First-principles data

Calculations on H2 adsorbed on amorphous SiO2 with 4.1 OH per nm², carrying the product of O-H* + Ru(PhEt)(Et-chd) → O-Ru(PhEt)(Et-chd·H)* (1.45 nm² cell) with transition-state theory on HSE06-D3(BJ)//r²SCAN+rVV10 (remark: not checked against measurements; one patch of a glass that a learned potential made; the precursor's own reaction is doubtful; the slab has a lower form) yield a base-10 logarithm of the rate constant for desorption of the intact molecule in s⁻¹ at 350 °C of 13.1 and a base-10 logarithm of the rate constant for desorption of the intact molecule in s⁻¹ at 450 °C of 13.1.